Crystal; Symmetry; Case; Theory; Remark; Hole eff. mass (directional harmonic avg.) [mₑ]; observed
half-Heusler HfPdSn; -; -; LDA; -; 0.511; -
silver(I) iodide (AgI); F4̄3m, #216; -; PBE; -; 0.430; -
2H-tin(IV) sulfide; P3̄m1, #164; -; r²SCAN+D3(BJ); -; 1.335; -
rock-salt calcium sulphide; -; (001) in-plane biaxial strain of +1.5%, no out-of-plane cell relaxation; GLLB-SC; -; 0.609; -
Na₂HgO₂; I4/mmm, #139; -; PBEsol; doubtful; 2.600; -
vacancy-ordered double perovskite cesium tin(IV) chloride; -; at 1.5 gigapascals; LDA; doubtful; 1.305; -
boron nitride (BN); P6̄m2, #187; (0001) in-plane biaxial strain of -4.5%, no out-of-plane cell relaxation; LDA; doubtful; 0.819; -
B3 aluminum antimonide; -; uniaxially strained by +2.25% along [111], zero transverse strain; PBE+D3(BJ); -; 0.174; unstrained AlSb (zincblende, F-43m): hole mass 0.4 m_e (300 K)